First-principles data

β-Ga2O3, Li at the Ga position neighboring a vacant O site, charge +1, spin 1/2, on the Ga site with 4 O at a mean 1.84 Å and the O site with 3 Ga at a mean 1.91 Å, about C1 symmetry, nucleus: Li with 3 O at 1.76 to 1.87 Å, part of the defect, 1.87 Å from the atom with the most spin by r2SCAN on HSE06 geometries -> isotropic HFCC of ⁷Li -4.11 MHz, axial component b of the ⁷Li hyperfine tensor (A∥ = A_iso + 2b) 2.89 MHz, e²qQ/h for ⁷Li -0.44 MHz, atomic spin population (Voronoi partitioning) -0.004 electrons